Simulation summary

| Crystal | Space group | Functional | Volume [Å³/atom] |
|---|---|---|---|
| orthorhombic CuTa$_2$O$_6$ | Immm | DFT-r2SCAN | 11.8 |
| trigonal Sc$_6$S$_7$ | P-3 | r²SCAN+rVV10 | 18.9 |